Q: What does ωB97M-V//ωB97X-D3(BJ) give for gaseous ReBr (name: rhenium monobromide)?
A: The Re 6s AO contribution to the excess-electron MO (optimized anion) is 77 %, the Re 5d AO contribution to the excess-electron MO (optimized anion) is 15 %, the share of the attached electron's orbital in the relaxed anion not accounted for by the isolated atoms' occupied shells is 4 % and the root-mean-square radius of the excess electron's orbital at the optimized anion geometry is 2.1 Å.